First-principles data

Compound & Space group & Theory & Remark & Result \\
\hline
Ta2AlLuO8 & Cmmm & DFT-PBEsol & - & formation energy -3.09 eV/atom \\
CrB-type ScSi & - & TPSS & - & density of states within about 0.2 eV of the Fermi level 0.522 states/eV per atom; mean Fermi velocity 4.319 10⁵ m/s \\
In2GaPBi2 & P3m1 & DFT-r2SCAN & without LO-TO splitting & highest zone-center phonon 288 cm-1 \\
WV2TiN4 & P3m1 & r2SCAN+SOC & - & formation energy -1.20 eV/atom \\